Simulation summary

PBEsol gives TiGe₂TaO₆ (P4/mmm) a density of states within about 0.2 eV of the Fermi level of 0.320 states/eV per atom. PBE predicts that Re2FeCu (Pmm2) (-3.6% uniaxial strain along [001]) has a density of states within about 0.2 eV of the Fermi level of 0.804 states/eV per atom, a mean Fermi velocity of 3.564 10⁵ m/s, a spin polarisation near the Fermi level of -4.57 %, a largest spin moment on one atom of 1.564 μB, an energy relative to the unstrained cell of 16.89 meV/atom and a uniaxial stress, positive in tension of -10.26 GPa. RPBE predicts that SnCdSe₂ (P4/nmm) has a density of states within about 0.2 eV of the Fermi level of 0.236 states/eV per atom. LAK gives In₂Na₄SbAs (P4/mmm) (remark: doubtful) a density of states within about 0.2 eV of the Fermi level of 0.427 states/eV per atom. revTPSS predicts that ordered Hf₀.₈Ti₀.₂N (I4/mmm) has a density of states within about 0.2 eV of the Fermi level of 0.341 states/eV per atom. PBEsol gives face-centered cubic Au a density of states within about 0.2 eV of the Fermi level of 0.283 states/eV per atom, a mean Fermi velocity of 13.38 10⁵ m/s, a shear modulus (Hill average) of 24.59 GPa, a Young's modulus (Hill average) of 70.50 GPa, an elastic constant C12 of 168.0 GPa and an elastic constant C44 of 36.62 GPa. When it is measured, the shear modulus is 27 GPa (approximate value), the Young's modulus is 78 GPa (fcc), the C12 is 157 GPa (fcc) and the C44 is 42 GPa (cubic, single crystal, 296.5 K). PBE predicts that Ru₃Nb₂Ta (P4/mmm) (ε_biax = -1.2% in the (100) plane) has a density of states within about 0.2 eV of the Fermi level of 1.029 states/eV per atom, an energy relative to the unstrained cell of 4.935 meV/atom and a mean in-plane stress, positive in tension of -3.867 GPa. PBE predicts that OsNbLi₂S₆ (R3) has a density of states within about 0.2 eV of the Fermi level of 0.648 states/eV per atom. vdW-DF-C09 gives PbCdTeSe (P6̄m2) a density of states within about 0.2 eV of the Fermi level of 0.061 states/eV per atom. LDA predicts that FeV (Pm3̄m) (ε_biax = -1.5% in the (001) plane) has a density of states within about 0.2 eV of the Fermi level of 1.508 states/eV per atom, a mean Fermi velocity of 2.542 10⁵ m/s, a spin polarisation near the Fermi level of 53.87 % and a largest spin moment on one atom of 0.692 μB. Measurements on unstrained FeV (Pm-3m) find an ordered moment of 0.9 μB (for Fe, ordered alloy, sublattice average, slight atomic disorder, neutron diffraction). LAK predicts that AgRe₂ (Fmmm) has a density of states within about 0.2 eV of the Fermi level of 0.551 states/eV per atom and a mean Fermi velocity of 7.118 10⁵ m/s. PBE predicts that W₃CrC₂N₂ (Fmm2) (ε_biax = -1.2% in the (001) plane) has a density of states within about 0.2 eV of the Fermi level of 0.384 states/eV per atom, an energy relative to the unstrained cell of 7.936 meV/atom and a mean in-plane stress, positive in tension of -11.08 GPa. PBEsol gives Si₃Al (I4/mmm) (under 8 GPa pressure) a density of states within about 0.2 eV of the Fermi level of 0.404 states/eV per atom and a mean Fermi velocity of 13.59 10⁵ m/s. vdW-DF-cx gives MoTaSe₄ (P6̄m2) (ε_biax = -1.5% in the (0001) plane) a density of states within about 0.2 eV of the Fermi level of 0.437 states/eV per atom. PBE+D3(BJ) gives HfTaS2Se2 (Pm) a density of states within about 0.2 eV of the Fermi level of 0.341 states/eV per atom. PBE gives NbHfGe₂Si₂ (C2) (ε = +1% along [010], all other strain components zero) a density of states within about 0.2 eV of the Fermi level of 0.294 states/eV per atom, an energy relative to the unstrained cell of 1.223 meV/atom and a uniaxial stress, positive in tension of 2.455 GPa.